compound; space group; theory; result
LaIn2Pb; P4/mmm; r²SCAN; "closest In–In contact distance 3.37 Å; minimum lanthanum–lead bond distance d_min 3.37 Å"
Mg(ClO4)2; P21/c, monoclinic; r²SCAN; elastic modulus c46 5.1 GPa
GdIrH3; Cmcm; r²SCAN; "magnitude of the Gd spin magnetic moment with spin-orbit coupling 6.88 μ_B; net spin moment with SOC 7.08 μB per formula unit"
Pt6ZnGa; P4/mmm, tetragonal; r²SCAN; "average partial charge on platinum by Bader partitioning -0.30 e; average partial charge on zinc by Bader partitioning 0.81 e; average partial charge on gallium by Bader partitioning 1.00 e"